formula; case; theory; remark; core-level Hf 4f7/2 binding energy (from the vacuum level of the adsorbate-free surface, calibrated to one measured line) [eV]
hydroxylated (-111) surface of monoclinic HfO2 with 2.3 terminal and 2.3 bridging OH groups per nm²; "surface Hf atom (bonded to 6 O, and to O of the adsorbate; 1.6 Å below the adsorbate-free surface's top heavy atom; one of 2 alike) beside the adsorbed product of the step O-H* + Ti(OiPr)4 → O-Ti(OiPr)3* + iPrOH, adsorbate coverage of 0.76 per nm²"; PBEsol ΔSCF on r2SCAN+rVV10 geometries; "its lab check passed, but had no case like this; its calibration, in a metal, may not carry over; the product may have lower forms; less sure for a transition metal in a compound"; 21.07